Simulation summary

Calculations on the gas-phase reaction CaMe2 → CaMe + Me with ωB97M-V//PBE0-D3(BJ) in PySCF (remark: not checked against measurements) yield a BDE at 298 K of 219.1 kJ/mol.
Calculations on the gas-phase reaction Mg(dmae)2 → Mg(dmae) + dmae (dmae: 2-dimethylaminoethoxo) with ωB97M(2)//PBE0-D3(BJ) (remark: not checked against measurements) yield a BDE at 298 K of 482.6 kJ/mol.
With PBE0-D3(BJ), we obtain for the gas-phase reaction TiCp2(OtBu)2 → TiCp2(OtBu) + OtBu (remark: not checked against measurements) a BDE at 298 K of 249.5 kJ/mol and an entropy change of the reaction at 298 K and 1 bar of 207 J/(mol K).
Calculations on the gas-phase reaction Hf(MeCp)(NEt2)3 → Hf(MeCp)(NEt2)2 + NEt2 with PBE0-D3(BJ) (remark: not checked against measurements) yield a BDE at 298 K of 351.3 kJ/mol and an entropy change of the reaction at 298 K and 1 bar of 228 J/(mol K).